Calculated properties

* intermediate in the aqueous oxidation of the Si-H bond of SiH2(OH)-H by H2O2, 3 further explicit waters, etchant at 1 mol/L, multistep oxidation; at this point: adduct: ωB97M-V/SMD//B3LYP-D4 Si–H(leaving group) Wiberg bond index 0.88, central Si atomic charge (IAO) 1.01 e, charge of the departing H atom in the intrinsic atomic orbital basis -0.24 e
* second transition state in the aqueous oxidation of the Si-H bond of Si(SiH3)2(OH)-H (a cluster model of silicon) by H2O2 with HCl, 3 further explicit waters, etchant at 1 mol/L, its parts already together, multistep oxidation; at this point: H transfer: ωB97M-V/SMD//B3LYP-D4 Si–H(leaving group) Wiberg bond index 0.93, central Si atomic charge (IAO) 0.59 e, charge of the departing H atom in the intrinsic atomic orbital basis -0.13 e
* intermediate in the aqueous oxidation of the Si-H bond of SiH(GeH3)2-H (a cluster model of SiGe) by ClO⁻, 3 further explicit waters, etchant at 1 mol/L, multistep oxidation; at this point: adduct: ωB97M-V/SMD//B3LYP-D4 Si–H(leaving group) Wiberg bond index 0.91, central Si atomic charge (IAO) 0.53 e, charge of the departing H atom in the intrinsic atomic orbital basis -0.16 e, WBI(Si–O, new bond) 0.34
* second transition state in the aqueous oxidation of the Si-H bond of Si(SiH3)(OH)2-H (a cluster model of silicon) by ClO⁻, 3 further explicit waters, etchant at 1 mol/L, multistep oxidation; at this point: H-O forms, Si-H breaks and O-Cl breaks: ωB97M-V/SMD//B3LYP-D4 Si–H(leaving group) Wiberg bond index 0.60, central Si atomic charge (IAO) 1.28 e, charge of the departing H atom in the intrinsic atomic orbital basis -0.20 e